{"formula": "Sn2Pt2S7Se", "sg": "Cm, #8", "xc": "r2SCAN+D3(BJ)", "average interlayer spacing [Å]": 5.773}
{"formula": "MoSeTe", "sg": "Cm, #8", "xc": "PBE+D3(BJ)", "average interlayer spacing [Å]": 6.660}